DFT results

| formula | system | method | remark | transition-state energy relative to the separated reactants [eV] | activation barrier relative to the adsorbed state [eV] |
|---|---|---|---|---|---|
| amorphous SiO2 with 4.1 OH per nm² | reaction O-[C5H13O2Si]* + HfCp(NMe2)3 → O-Hf(C5H5)(NMe2)2* + [C5H13O2Si]NMe2 (HfCp(NMe2)3 = (cyclopentadienyl)tris(dimethylamido)hafnium) at a full inhibitor layer of trimethoxy(propyl)silane (bound by Si(nPr)(OMe)3 + H* → SiC5H13O2* + CH4O; 2.8 per nm²), 1.45 nm² cell | ωB97M-V//r2SCAN+rVV10 | not checked against measurements; from a constrained structure, not a true saddle; one patch of a glass that a learned potential made; the slab has a lower form | 2.99 | 3.79 |